1. tetragonal AlNbNiRu [I-4m2], pressure: 8 GPa: DFT (r2SCAN) lowest Γ-point phonon frequency excluding acoustic modes (imaginary reported as negative) 162.9 cm⁻¹
2. trigonal AsGaIn5Sb5 [P3m1]: revM06 calculated direct gap Eg,dir 1.363 eV
3. Ti2NbB2 [P4/mbm]: BEEF-vdW atomic volume 12.1 Å^3/atom
4. orthorhombic CuIr3 [Cmmm]: hybrid DFT (HSE06) N(E) within ~0.2 eV of EF 1.056 states/eV per atom, average Fermi velocity 4.233 10⁵ m/s, modulus of rigidity (Hill average) 142.4 GPa, isotropic Young's modulus in the Voigt–Reuss–Hill (VRH) scheme 371.7 GPa, isotropic Poisson ratio (VRH) 0.305, polycrystalline longitudinal sound velocity 5.105 km s⁻¹
5. tetragonal Bi2PbZn [I-42d], lattice fixed to that of ZnSnBi2: DFT (r2SCAN) (remark: without LO-TO splitting) highest-frequency Γ mode without LO–TO splitting 181 cm⁻¹
6. HfAuGa [F-43m]: DFT (r2SCAN) a-axis lattice constant 6.213 Å, ρ 12.33 g/cm³, ⟨dNN⟩ 2.690 Å, distance from hafnium to the closest atom in its first coordination shell 2.690 Å, maximum distance from Hf to its first-shell neighbors 2.690 Å
7. hexagonal InPdTi [P6_3/mmc]: MACE-MPA-0 (machine-learned potential) stiffness matrix element C44 20.54 GPa, isotropic Poisson ratio (VRH) 0.368, polycrystalline longitudinal sound velocity 4.239 km s⁻¹, S-wave velocity of the polycrystalline material 1.939 km s⁻¹, elastic Debye temperature θD 250.4 K
8. Ru7Pd [Im-3m], on the lattice of Fe7Pd: HSEsol calculated energy band gap 0.00 eV